When Li2SiS3 (Cc) is calculated with DFT (r2SCAN), the magnetization M is 0.0 Bohr magnetons per atom. We ran r2SCAN+rVV10 on TlYBeBr7 (P-3) and found that its magnetization M is 0.0 Bohr magnetons per atom. When LiMnO2 (Cmc21) is calculated with r2SCAN+U+rVV10, the magnetization M is 0.0 Bohr magnetons per atom. When Al3BC3 (P63/mmc) is calculated with DFT-PBE, the magnetization M is 0.0 Bohr magnetons per atom. When BaSrI3 (P3m1) is calculated with r2SCAN+rVV10, the magnetization M is 0.0 Bohr magnetons per atom. When NaLaVO4 (P21/c) is calculated with r2SCAN+U (remark: the magnetic order is undecided), the magnetization M is 0.1 Bohr magnetons per atom. We ran DFT-PBE on BaPtF6 (R-3) and found that its magnetization M is 0.0 Bohr magnetons per atom. When Ce2RhPt4Si3 (Ibam) is calculated with DFT (r2SCAN), the magnetization M is 0.0 Bohr magnetons per atom.